According to PBEsol on r2SCAN+rVV10 geometries, perovskite SrZrO3 with 2 Nd for Sr and 1 Sr vacancy in 8 formula units (lowest arrangement found, stress-free, space group Pm, pseudocubic axes a ≤ b ≤ c) (remark: not checked against measurements) has a ⟨Z*aa⟩ of Nd of 4.07 e, a mean neodymium dynamical effective charge along the b axis of 3.67 e, an average Born effective charge of Nd along the c axis of 3.80 e, a ⟨Z*aa⟩ of Sr of 2.44 e, a mean strontium dynamical effective charge along the b axis of 2.47 e and an average Born effective charge of Sr along the c axis of 2.57 e.